At the DFT-LDA level, Pb$_2$BO$_3$Br [P321, trigonal] shows a bulk elastic modulus of 38 GPa.
According to optPBE-vdW, ScPdNiIn [F$\bar{4}$3m, cubic] has a bulk elastic modulus of 116 GPa.
According to vdW-DF-cx, WInO$_4$ [Cmmm, orthorhombic] has a bulk elastic modulus of 189 GPa.
At the DFT (PBEsol) level, In$_2$AlGaSe$_6$ [P1, triclinic] shows a bulk elastic modulus of 27 GPa.